According to ωB97X-D3(BJ), the gas-phase protonolysis TS for RhCl3 + CH3C(O)OH → Rh(CH3C(O)O)Cl2 + HCl (on the S = 1 surface) has a r(Rh–Cl) for the bond being broken of 2.43 angstrom, an order of the breaking rhodium-chlorine bond from Mayer analysis of 0.53, a r(H–O) for the bond being broken of 1.43 angstrom, an order of the breaking hydrogen-oxygen bond from Mayer analysis of 0.21, a Rh···O separation in the nascent bond of 2.18 angstrom and a Mayer bond index for the forming Rh-O bond of 0.78.
At the r2SCAN level, an O atom (bonded to 1 In and 2 Ga; 3.63 Å from the defect) at an O vacancy holding one H (charge -1; as H on metal; the missing O was bonded to 1 In and 2 Ga; nearest metals Ga at 1.3 Å, Ga at 1.8 Å, In at 2.4 Å, Ga at 3.1 Å and Ga at 3.6 Å) in a-In-Ga-O (cation ratio In:Ga = 1:5) (remark: not checked against measurements; a learned potential made the glass; the structure isn't a minimum in HSE06; it may ionize in a larger cell; metals trap two of the electrons, and in HSE06 such forms are almost never as stable as charge +1; without the cell's charged background, about 0.2 eV higher per unit of positive charge; with the core hole its sign may differ) shows an initial-state contribution to the O 1s binding energy shift from the average over O atoms in the defect-free film of -0.51 eV and an O 1s BE shift (initial state only, same atom, defective minus pristine) of -0.05 eV.